GGA-PBEsol run on TiNi2In (P4/mmm) finished: average volume per atom = 14.1 Å³ per atom
MACE-MPA-0 (machine-learned potential) run on TiVMoN3 (P3m1) finished: average volume per atom = 9.6 Å³ per atom
PET-MAD-S 1.6 (machine-learned potential) run on BaAg2Pd (Cmcm) finished: average volume per atom = 24.8 Å³ per atom
HSE run on NiAu3InBi (P3m1) finished: density of states within about 0.2 eV of the Fermi energy = 0.296 states/eV per atom
PET-OMat-S (machine-learned potential) run on Li2NbVTe4 (P-6m2) finished: formation energy = -0.61 eV atom⁻¹
GGA-PBEsol run on Hf6MnAs2 (P-62m) finished: average volume per atom = 18.3 Å³ per atom
PBE0@PBE run on W2S2SeTe (P3m1), -3% biaxial strain in the (0001) plane, other dimensions held finished: computed lowest direct band-gap energy E_dir = 2.527 eV
OFR2 run on copper zinc germanium sulfide (Ama2) finished: density of states within about 0.4 eV of the Fermi energy = 0.319 states/eV per atom
r2SCANh run on B2S2O9 (C2), +0.5% (001) biaxial strain finished: computed lowest direct band-gap energy E_dir = 9.147 eV
r²SCAN run on Ga3Al3N4P2 (P3m1), -1.5% uniaxial strain along [11-20] finished: computed bandgap = 0.00 eV
MS2 run on MoSn2S6 (P-31m) (remark: doubtful: it includes the strain energy of another functional's geometry) finished: formation energy = -0.47 eV atom⁻¹
r²SCAN run on NpPSe (P4/nmm) finished: computed bandgap = 0.00 eV